Calculated properties

Crystal	Space group	Case	Functional	Remark	Result	observed
CaNb2O6	Pm-3	(111) surface	HSE06, as a correction to r²SCAN	about 2.3 eV less on a face of like energy; the crystal distorts in a learned potential	electron affinity χ calculated with HSE06 5.20 eV; HSE06 ionisation potential (IP) for the lowest-energy facet 8.44 eV	-
Th$_{5}$AsS$_{4}$	Immm	-	PBEsol	-	formation energy per atom -1.83 eV per atom	-
beta-Y2Si2O7	C2/m	-	HSE06	-	HSE06 Fermi surface complexity factor for electrons 1; effective mass m* of electrons along the axis of smallest mass from the HSE06 hybrid functional 0.51 m0; effective mass m* of electrons along the axis of largest mass from the HSE06 hybrid functional 0.59 m0; min[E$_{CB2}$(k) − E$_{CB1}$(k)] for k near the CBM (HSE06) 0.97 eV; assured Fermi surface complexity factor for electrons from HSE06 1; assured electron density-of-states effective mass (HSE06) 0.54 m0	-
RbYO2	R-3m	-	HSE06	-	calculated band-gap energy 5.17 eV	-
TiCo4Ga3	Im-3m	-	r²SCAN	-	maximum magnetic moment on an individual atom 0.88 μ_B; J$_{s}$ 0.00 T; unsigned degree of spin polarisation at E$_{F}$ 0.00 %	-
FeB-type ZrGe	-	(210) face	r²SCAN	-	E$_{surf}$ 1.21 J/m2	-
La$_{4}$ReSi$_{5}$O$_{18}$	P1	-	r²SCAN	-	D$_{calc}$ 4.65 g cm⁻³; energy relative to competing phases 141 meV/atom; cohesive energy per atom 6.59 eV per atom	-
PbAl$_{2}$O$_{4}$	Ama2	-	r²SCAN	-	D$_{calc}$ 5.42 g cm⁻³; cohesive energy per atom 5.77 eV per atom	PbAl2O4 (P21): density 5640 kg/m³, or 5.64 g/cm³
Mg$_{3}$HfRh$_{4}$	P4/mmm	-	r²SCAN	−0.94 eV and −0.73 eV on other faces	E$_{ads}$(H) from r2SCAN -0.941 eV	-
Y$_{3}$Ni$_{3}$Cu	Cmcm	-	r²SCAN	-	atomic volume 18.4 Å³/atom	-
Mg$_{14}$HgCdO$_{16}$	P4/mmm	Y dopant on a Mg site (Y$_{Mg}$)	the study of a defect (r²SCAN, against HSE06's band edges)	-	E$_{form}$ (mid-gap Fermi level, growth conditions favoring the defect) 1.99 eV	-
CsTl2NbS4	I-42m	-	r²SCAN+rVV10	-	magnetic moment 0.00 μ_B/atom	-
Ba$_{3}$Ca$_{3}$Mo$_{2}$N$_{8}$	P2$_{1}$2$_{1}$2$_{1}$	-	HSE06	-	calculated band-gap energy 3.30 eV	-
Mo$_{5}$C$_{2}$	C2/c	Ag in dilute solid solution	PBEsol	-	Mo-site substitutional solution enthalpy of Ag 2.02 eV; solution energy of Ag on the Mo site at saturation 2.02 eV; ΔV per Ag-for-Mo substitution 2.1 Å^3	-
Tb$_{3}$Pt$_{2}$In$_{3}$	P$\bar{6}$2m	-	r²SCAN	4f levels left out	calculated band-gap energy 0.00 eV	-
Ca3Ga2N4	C2/c	-	r²SCAN	-	D$_{calc}$ 4.27 g cm⁻³; energy relative to competing phases -37 meV/atom; cohesive energy per atom 4.38 eV per atom	density 4.211 g/cm³ (α, monoclinic, X-ray density)
Pd$_{3}$Bi$_{2}$S$_{2}$	C2/m	(001) face	r²SCAN	-	E$_{surf}$ 0.32 J/m2	-
orthorhombic Sr$_{2}$SiO$_{4}$	-	neutral Si vacancy (V$_{Si}$), at the Si-rich extreme	r²SCAN	-	E$_{form}$ 13.34 eV	-
NiO(OH)	Cm	(100) face	r²SCAN+U	-	E$_{surf}$ 0.50 J/m2	-
UCo$_{3}$Si$_{2}$	C2/m	(010) face	r²SCAN+rVV10	-	E$_{surf}$ 2.47 J/m2	-
CaSn$_{2}$O$_{4}$	Imma	-	r²SCAN	-	B$_{0}$ 77 GPa	-
LaNi$_{2}$AsN	Cmcm	-	r²SCAN	-	magnetic moment 0.00 μ_B/atom	-
MnNiSi2	P21	-	r²SCAN	-	shear modulus G 110 GPa; Young's modulus of elasticity 276 GPa	-
K$_{2}$Si$_{4}$O$_{9}$	P$\bar{1}$	-	r²SCAN	-	D$_{calc}$ 2.34 g cm⁻³; energy relative to competing phases -4 meV/atom; cohesive energy per atom 5.92 eV per atom	K2Si4O9 (phase not stated): density 2.335 g/cm³
CaZrGe$_{2}$O$_{7}$	C2	compare: mixture	PBEsol	-	V$_{0}$ (PBEsol) 13.38 Å³/atom; E$_{f}$ (PBEsol) -2.519 eV per atom	-
Ba16Zn8OsW7O48	Fm-3m	-	r²SCAN	-	calculated band-gap energy 0.32 eV	-
W$_{2}$Mo$_{3}$	I4/mmm	(112) face	r²SCAN	-	E$_{surf}$ 3.47 J/m2	-
Bi$_{2}$GeSe$_{4}$	R3m	-	r²SCAN+rVV10	-	B$_{0}$ 35 GPa	-
LaPt$_{2}$Si$_{2}$	P4/nmm	(113) face	r²SCAN+rVV10	-	E$_{surf}$ 1.63 J/m2	-
Co$_{2}$Ta$_{9}$S$_{6}$	P$\bar{6}$2m	-	r²SCAN+rVV10	-	B$_{0}$ 142 GPa	-
Rh2HfAl	I4/mmm	-	r²SCAN	-	D$_{calc}$ 11.14 g cm⁻³; energy relative to competing phases -38 meV/atom; cohesive energy per atom 6.30 eV per atom; DOS at the Fermi level 0.27 per eV per atom	-
Mn$_{2}$Si	I4/mmm	(102) face	r²SCAN	-	work function φ 4.31 eV	-